Calculated properties

Task: estimate the r²SCAN+rVV10 result for a neutral Sb atom on N's site in hydrogen-covered GaN(0001) (θ(H) = 3/4, in-plane cell area 1.05 nm²).
Answer: QTAIM charge of the Sb atom in the sixth atomic layer -0.70 e